| Formula | System | Theory | Remark | Initial-state O 1s binding-energy shift (relative to its element's mean in the defect-free film) [eV] | Initial-state O 1s binding-energy shift (relative to the same atom without the defect) [eV] |
|---|---|---|---|---|---|
| amorphous InGaZnO4 (cooled at 3 K/ps) | O atom (bonded to 1 In, 1 Ga and 2 Zn; 2.64 Å from the defect) at an O vacancy holding one H (charge -1; as H on metal; the missing O was bonded to 2 Ga and 2 Zn; nearest metals Zn at 1.3 Å, Zn at 1.6 Å, Ga at 2.3 Å, In at 2.8 Å and Ga at 3.2 Å) | DFT (r2SCAN) | not checked against measurements; a learned potential made the glass; it may ionize in a larger cell; metals trap two of the electrons, and in HSE06 such forms are almost never as stable as charge +1; without the cell's charged background, about 0.2 eV higher per unit of positive charge; with the core hole its sign may differ | 0.05 | -0.11 |